vdW-DF2 predicts that zinc incorporated on the selenium sublattice (Zn_Se) in beta-InSe (1 in 16) (remark: doubtful: it includes the strain energy of another functional's geometry) has a substitution energy E_sub of 1.98 eV.
r2SCAN gives antimony incorporated on the selenium sublattice (Sb_Se) in CsHSe (space group R3m, no. 160) (1 in 16) a substitution energy E_sub of 2.62 eV.
SevenNet-0 (machine-learned potential) gives Ti substituting for Mn in V3MnGa2C2 (space group P3m1) (1 in 4) a substitution energy E_sub of -1.92 eV.
r2SCAN gives Hg substituting for Au in Mg2AuGa2 (space group C2/m) (1 in 6) a substitution energy E_sub of 1.08 eV.